DFT results

| Crystal | Symmetry | Case | Theory | E$_{vac}$ − E$_{VBM}$ [eV] | experiment |
|---|---|---|---|---|---|
| CsMgCl$_{3}$·6H$_{2}$O | C2/c, no. 15 | (001) surface plane, terminated by a half layer of CsCl$_{2}$ over H, from the bulk band edges | hybrid DFT (HSE06) | 7.8 | - |
| wurtzite-stannite Cu$_{2}$HgGeS$_{4}$ | - | (120) surface plane, terminated by Ge over CuS, from the bulk band edges | DFT (r2SCAN) | 5.2 | - |
| GaVO$_{3}$ | P6$_{3}$/mmc, no. 194 | (10-10) surface plane, terminated by GaO$_{2}$ over V$_{2}$O$_{2}$, from the bulk band edges | r2SCAN+U | 4.8 | - |
| SrMoAsO$_{6}$ | P312, no. 149 | (2-1-12) surface plane, terminated by O over O, O and SrMoAs, from the bulk band edges | r2SCAN+U | 5.8 | - |
| sillenite-type Bi$_{12}$GeO$_{20}$ | - | (110) surface plane, terminated by a half layer of Bi over 3 O, from the bulk band edges | hybrid DFT (HSE06) | 6.2 | - |
| C$_{12}$H$_{8}$N$_{4}$S$_{4}$Zn | C2/c, no. 15 | (010) surface plane, terminated by 2 S (out of C$_{2}$H$_{2}$S$_{2}$) over 2 C (out of C$_{2}$H$_{2}$), 2 N (out of ZnN$_{2}$), 2 S, Zn (out of ZnN$_{2}$), 2 H, 2 H (out of C$_{2}$H$_{2}$), 2 C, 2 C, 2 N, 2 C, C$_{2}$H$_{2}$ (out of C$_{2}$H$_{2}$S$_{2}$) and 2 H, from the bulk band edges | r2SCAN+rVV10 | 7.1 | - |
| Sr$_{3}$MoO$_{6}$ | R-3, no. 148 | (21-34) surface plane, terminated by Sr over SrO$_{6}$, Sr and 2 Mo, from the bulk band edges | hybrid DFT (HSE06) | 5.7 | - |
| C10H20CaN2O8S2 | P-1 | (112) surface, ending in O over H, from the bulk band edges | r2SCAN+rVV10 | 7.1 | - |
| La$_{2}$Ti$_{2}$O$_{7}$ | Cmc2$_{1}$, no. 36 | (010) surface plane, terminated by O over LaO, from the bulk band edges | DFT (r2SCAN) | 6.7 | - |
| Ru$_{2}$Si$_{3}$ | Pbcn, no. 60 | (010) surface plane, terminated by Ru over 2 Si and Ru, from the bulk band edges | DFT (r2SCAN) | 4.8 | - |
| Hf$_{2}$Pt$_{2}$InSb | I-42d, no. 122 | (112) surface plane, terminated by InSb over 2 Pt, from the bulk band edges | DFT (r2SCAN) | 4.7 | - |
| SrMo$_{3}$O$_{6}$(PO$_{4}$)$_{2}$ | P2$_{1}$/m, no. 11 | (100) surface plane, terminated by Sr over O, from the bulk band edges | hybrid DFT (HSE06) | 4.7 | - |
| CuWO$_{3}$F$_{2}$ | P2$_{1}$/m, no. 11 | (10-1) surface plane, terminated by 2 F over W, from the bulk band edges | DFT (r2SCAN) | 7.8 | - |
| BaYAgSe$_{2}$S | Cmcm, no. 63 | (001) surface plane, terminated by a half layer of BaAgS over Se, from the bulk band edges | r2SCAN+rVV10 | 4.5 | - |
| CdTe | P6$_{4}$22, no. 181 | (10-12) surface plane, terminated by CdTe over CdTe and CdTe, from the bulk band edges | hybrid DFT (HSE06) | 5.7 | CdTe (phase not stated): ionisation energy = 5.78 eV (photothreshold) |
| Ti3Sn7O20 | Cmmm | (110) surface, ending in 5 O over TiSn4, from the bulk band edges | DFT (r2SCAN) | 8.2 | - |